DFT results

gaseous Cu(O2CH)2, name: bis(formato)copper
functional: ωB97M-V//ωB97X-D3(BJ)
Cu 3d contribution to the orbital occupied by the extra electron in the rearranged anion: 65 %
Cu 4s contribution to the orbital occupied by the extra electron in the rearranged anion: 16 %
O 2p contribution to the orbital occupied by the extra electron in the rearranged anion: 16 %
RMS radius of the excess-electron orbital in the rearranged anion: 1.3 Å